{"compound": "Ba3O9Ru2Zn", "space_group": "P-3m1, trigonal", "system": "neutral Ru vacancy defect, periodic cell with 30 atoms", "method": "PBEsol", "near-Fermi-level density of states (DOS, window half-width ≈ 0.4 eV) [states/eV per atom]": 0.626}
{"compound": "AsCu3S4", "space_group": "P-43m, cubic", "system": "As-site Pd, 1 of 4 replaced", "method": "HSE06", "near-Fermi-level density of states (DOS, window half-width ≈ 0.4 eV) [states/eV per atom]": 0.224}
{"compound": "IrCo6Ni", "space_group": "P-6m2", "system": "neutral Ir-on-Co antisite (site 2 of 2), 24-atom cell", "method": "HSEsol", "remark": "doubtful: the run may have ended in a false, metastable or unconverged electronic or spin state", "near-Fermi-level density of states (DOS, window half-width ≈ 0.4 eV) [states/eV per atom]": 0.341, "degree of spin polarisation around EF [%]": -28.84, "net spin magnetic moment per cell [μ_B]": 38.74, "maximum local spin moment [μ_B]": 2.134}
{"compound": "Al6CuPt", "space_group": "P4/mmm, tetragonal", "system": "neutral antisite Al on the Pt sublattice, periodic cell with 32 atoms", "method": "revTPSS", "near-Fermi-level density of states (DOS, window half-width ≈ 0.4 eV) [states/eV per atom]": 0.314}
{"compound": "As2Mo", "space_group": "C2/m, monoclinic", "method": "HISS", "near-Fermi-level density of states (DOS, window half-width ≈ 0.4 eV) [states/eV per atom]": 0.179}
{"compound": "CuGaTa4", "space_group": "I422, tetragonal", "system": "Cu-site Mn, 1 of 4 replaced", "method": "r2SCAN-L", "near-Fermi-level density of states (DOS, window half-width ≈ 0.4 eV) [states/eV per atom]": 0.775}
{"compound": "Ti3PtC2", "space_group": "P63/mmc", "system": "B substituting for C, 1 in 16", "method": "HISS", "near-Fermi-level density of states (DOS, window half-width ≈ 0.4 eV) [states/eV per atom]": 0.350}
{"compound": "CCrMoSi2Y2", "space_group": "Cm, monoclinic", "system": "Cr-site Mn, 1 of 4 replaced", "method": "HSE06", "near-Fermi-level density of states (DOS, window half-width ≈ 0.4 eV) [states/eV per atom]": 0.320, "degree of spin polarisation around EF [%]": 1.34, "net spin magnetic moment per cell [μ_B]": 7.148, "maximum local spin moment [μ_B]": 3.370}